First-principles data

formula; space group; system; method; remark; result
monoclinic HfO₂; -; N–Al defect pair (N_O–Al_Hf), charge +1, spin 1/2, on the O site with 3 Hf at a mean 2.08 Å, about C1 symmetry, nucleus: O with 3 Hf at 2.05 to 2.13 Å, 2.64 Å from the atom with the most spin; r²SCAN on HSE06 geometries; "this charge is never the stable one; in a test radical the isotropic part was over 25% off the all-electron value"; "¹⁷O isotropic hyperfine coupling constant -14.8 MHz; oxygen-17 anisotropic hyperfine constant b, defined by A∥ = a + 2b -3.41 MHz"
am-InGaZnO₄; -; "O atom (neighbours Ga at 1.89 Å (which has 4 O), In at 2.12 Å (6 O), Zn at 2.17 Å (4 O), In at 2.19 Å (5 O); 2.78 Å from the defect) at an O vacancy (charge 0; the missing O was bonded to 1 In, 1 Ga and 2 Zn; nearest metals In at 1.7 Å, Zn at 1.9 Å, Zn at 2.1 Å, Ga at 2.6 Å and In at 3.3 Å), 1 eV broadening, energies calibrated against the measured ZnO peak"; LAK with a full core hole on r²SCAN geometries; "such values missed their lab check; a learned potential made the glass"; "rising-edge energy at 0.25 Mb in the O K-edge absorption spectrum 532.00 eV; E_centroid (O K-edge XAS, 528–548 eV) 538.50 eV; location of the 1st of 2 maxima in the O K-edge absorption cross-section 533.8 eV; energy of the 2nd of 2 maxima in the oxygen K-edge X-ray absorption spectrum 538.8 eV"
clean Si(001)-(2×1) with rebonded SB steps; -; reaction GeH4(g) → GeH3* + H* (dissociative adsorption) at two neighbouring rebonded atoms at a step's foot (bare Si and bare Si), cell cross-section 4.73 nm² parallel to the surface; r²SCAN+rVV10; "not checked against measurements; other bonds change too; the steps were kept buckled, though a level form with spins is lower in some methods"; adsorption energy before reaction (negative if bound) -0.55 eV
hexagonal CTlZr₂; P6₃/mmc; at the r2SCAN equilibrium geometry; LAK + Boltzmann transport with a constant mean free path; "the same calculation in r2SCAN missed its lab check; so anisotropic that a polycrystal's value can lie far from the mean"; "Hall carrier density at 295 K from the absolute value of the average Hall coefficient 0.603 ×10²² cm⁻³; Hall mobility per nanometre of carrier mean free path (T = 295 K) 4.75 cm2/V·s"
bare Mo(110); -; reaction Zr(NMe2)4 → Zr(NMe2)3* + NMe2* (Zr(NMe2)4 = tetrakis(dimethylamido)zirconium), 1.12 nm² cell; r²SCAN+rVV10; -; "QTAIM charge of the reacting Mo atom at the transition state 0.30 e; QTAIM charge of the reacting Zr atom at the transition state 1.95 e; QTAIM charge of the reacting N atom at the transition state -1.18 e"
transfer of (CH₃)₃CNH₂ from adsorbed Mo((CH₃)₃CNH₂)(NH₂) to the Mo/N-terminated β-Mo₂N(001) surface to leave adsorbed Mo(NH₂); -; -; rev-vdW-DF2; an earlier saddle may be higher; "d(Mo–C) at the transition state for the bond being cleaved 3.45 Å; abs(ν_imag) at the TS, rigid slab 120 cm^-1; q_Bader(ads) at the TS -0.08 e; ΔE_ZPE‡ for the forward reaction -0.07 eV"
amorphous ternary oxide containing indium and gallium in a mole ratio of 1 to 5; -; Ga atom (bonded to 4 O at 1.81 to 1.90 Å), undefected host, quenched structure no. 1; HSE06 on r²SCAN geometries; "such values missed their lab check; a learned potential made the glass"; ⁷¹Ga QCC (C_Q) 22.5 MHz
amorphous In-Ga-Zn oxide (In:Ga:Zn = 2:1:2); -; "O atom (bonded to 2 In and 1 Zn; 3.56 Å from the defect) at an O vacancy holding two H (charge +2; as one H on metal and a hydroxyl; the missing O was bonded to 2 In and 2 Zn; nearest metals In at 2.2 Å, In at 2.6 Å, Zn at 2.7 Å, Zn at 3.0 Å and In at 3.8 Å)"; HSE06 on r²SCAN geometries; "such values missed their lab check; a learned potential made the glass; the structure isn't a minimum in HSE06"; C_Q(¹⁷O) 6.05 MHz
amorphous multicomponent oxide with In, Ga and Zn cations in a mole ratio of 2:3:1; -; "O atom (bonded to 3 Ga; 2.79 Å from the defect) at an O vacancy (charge +2; the missing O was bonded to 1 In and 2 Ga; nearest metals In at 2.2 Å, Ga at 2.2 Å, Ga at 2.3 Å, In at 3.4 Å and Zn at 3.4 Å)"; r²SCAN; "such values missed their lab check; a learned potential made the glass"; "C_Q(¹⁷O) 5.03 MHz; quadrupole asymmetry parameter η 0.05"
α-cristobalite SiO₂(101) with a surface Si–CH₃ density of 4.9 nm⁻²; -; "O atom (in CO2; bonded to C) of reacted CO2 (turned into C2H3O2 (with CH3 from the slab, on Si)), θ = 0.61 nm⁻²"; r²SCAN ΔSCF on r²SCAN+rVV10 geometries; "not checked against measurements; other products may be lower"; "O 1s core-level shift with respect to C-bound O in gaseous CO₂ -4.41 eV; initial-state contribution to the O 1s core-level shift relative to O bonded to C in gas-phase CO₂ -2.56 eV; final-state contribution to the O 1s core-level shift relative to O bonded to C in gas-phase CO₂ -1.85 eV"
bulk zinc blende (F-43m) AlN; -; -; r²SCAN on r²SCAN+rVV10 geometries; not checked against measurements; E − E_bulk(wurtzite, P63mc) 48.1 meV per cation
H₃PO₄-induced Si–O bond scission in Si(CH₃)₃–OSiH₃ (low-k OSG cluster model) in water; -; reactants plus 3 explicit H2O, etchant conc. 1 M, direct non-adduct route; PBE0-D3(BJ)/SMD//B3LYP-D4; this method missed its lab check; "Gibbs free energy barrier at 25 °C (largest rise from the reactants or any preceding minimum) 105.0 kJ mol⁻¹; base-10 logarithm of the per-bond Eyring rate in s⁻¹ at 25 °C and an etchant concentration of 1 mol L⁻¹ -5.6"